{"formula": "monoclinic HfO2", "sg": "P21/c", "case": "interstitial Ta, charge +3, atom: O with 3 Hf at 2.18 to 2.24 Å, 1 Ta at 2.25 Å and 1 O at 2.62 Å, 2.3 Å from the defect", "xc": "PBEsol ΔSCF on r2SCAN geometries", "remark": "such values missed their lab check; the ground state's spin is unsure", "core-level O 1s binding-energy shift (relative to the same site in the perfect crystal) [eV]": 0.81, "core-level O 1s binding-energy shift (relative to the mean over O's sites in the perfect crystal) [eV]": 1.05}
{"formula": "bare hexagonal La2O3(0001)", "case": "surface O atom (bonded to La, and to C of the adsorbate; 1.8 Å above the adsorbate-free surface's top heavy atom) beside intact adsorbed Mo(CO)6, coverage 0.83 per nm²", "xc": "PBEsol ΔSCF on r2SCAN+rVV10 geometries", "remark": "its lab check passed, but had no case like this; the substrate's O line converged slowly; a bond of the surface opens; a little less sure, as it converged slowly", "core-level O 1s binding-energy shift (relative to the substrate's own line) [eV]": 2.01}
{"formula": "nitrided SiO₂ on Si₀.₇₅Ge₀.₂₅(110) pseudomorphically strained to Si", "case": "O atom (bonded to 2 Si at 1.61 to 1.68 Å with an angle of 148°; 3.4 Å from the defect's centre; 0.5 Å into the amorphous SiO2 from the interface) at a Si dangling bond (backed by two Si and one Ge) (charge -1; 0.6 Å into the Si0.75Ge0.25 from the interface) in a stack", "xc": "r2SCAN ΔSCF on HSE06 geometries", "remark": "atoms' shifts narrowly missed their lab check; one small model of the interface", "core-level O 1s binding-energy shift (relative to the mean line inside the amorphous SiO2 without the defect) [eV]": -1.24}
{"formula": "α-cristobalite SiO₂(101) slab with single (Q3) silanols at a coverage of 4.9 nm⁻²", "case": "O atom (in C4H10AlO3; bonded to O and Al; accepting an H bond from O) of the adsorbed product of the step O-AlEt2* + O3 → O-AlEt(OOOEt)* (earlier: AlEt3 monomer binds at O-H and loses Et as C2H6), surface coverage 0.61 nm⁻²", "xc": "r2SCAN ΔSCF on r2SCAN+rVV10 geometries", "remark": "not checked against measurements; the product may have lower forms", "core-level O 1s binding-energy shift (relative to O bonded to O in gaseous O3) [eV]": -4.14, "initial-state part of the O 1s shift (relative to O bonded to O in gaseous O3) [eV]": -2.30, "final-state (screening) part of the O 1s shift (relative to O bonded to O in gaseous O3) [eV]": -1.84}
{"formula": "monoclinic ZrO2", "sg": "P21/c", "case": "Al on Zr's site next to Ge on Zr's site, charge -3, atom: O with 1 Al at 1.90 Å, 1 Ge at 2.01 Å and 1 Zr at 2.09 Å, 1.9 Å from the defect", "xc": "r2SCAN ΔSCF", "remark": "such values missed their lab check", "core-level O 1s binding-energy shift (relative to the same site in the perfect crystal) [eV]": -0.75, "core-level O 1s binding-energy shift (relative to the mean over O's sites in the perfect crystal) [eV]": -0.98, "initial-state part of the O 1s shift (relative to the same site in the perfect crystal) [eV]": -0.74, "final-state (screening) part of the O 1s shift (relative to the same site in the perfect crystal) [eV]": -0.01}
{"formula": "W(001)/o-Hf₀.₅Zr₀.₅O₂/W(001) heterostructure with excess O at an areal density of 6.0 nm⁻²", "case": "O atom (bonded to 1 Zr at 2.12 Å, 2 W at 2.15 to 2.17 Å and 1 La at 2.53 Å; bonded to the added La; 1.5 Å outside the electrode's outer plane that the polarization points towards) at La on Zr's site (2.7 Å into the orthorhombic Hf0.5Zr0.5O2 from the electrode's outer plane that the polarization points towards) in a stack", "xc": "LAK ΔSCF on r2SCAN geometries", "remark": "atoms' shifts narrowly missed their lab check; one small model of the interface; the stack has a lower, rebuilt form; includes a wider rearrangement of the stack", "core-level O 1s binding-energy shift (relative to the same atom without the defect) [eV]": 0.44}
{"formula": "a-GaZnO (Ga:Zn = 5:1)", "case": "O atom (neighbours Ga at 1.81 Å (which has 4 O), Ga at 1.83 Å (5 O), Zn at 2.12 Å (5 O); 2.91 Å from the defect) at an O vacancy holding one H (charge +1; as H on metal; the missing O was bonded to 3 Ga; nearest metals Ga at 1.7 Å, Ga at 2.7 Å, Ga at 2.8 Å, Ga at 3.1 Å and Ga at 3.4 Å)", "xc": "HSE06 ΔSCF on r2SCAN geometries", "remark": "not checked against measurements; a learned potential made the glass; without the cell's charged background, about 0.2 eV higher per unit of positive charge", "core-level O 1s binding-energy shift (relative to its element's mean in the defect-free film) [eV]": -0.45}
{"formula": "ordered Hf₀.₅Zr₀.₅O₂", "sg": "Pc, monoclinic", "case": "Sc-H pair (Sc_Hf–Hᵢ), polar orthorhombic phase, Hf and Zr in alternate (001) planes, charge 0, atom: O with 2 Zr at 2.11 to 2.25 Å, 1 Sc at 2.12 Å and 1 Hf at 2.18 Å, 2.1 Å from the defect", "xc": "HSE06 ΔSCF on r2SCAN geometries", "remark": "such values missed their lab check", "core-level O 1s binding-energy shift (relative to the same site in the perfect crystal) [eV]": -0.22, "core-level O 1s binding-energy shift (relative to the mean over O's sites in the perfect crystal) [eV]": 0.03}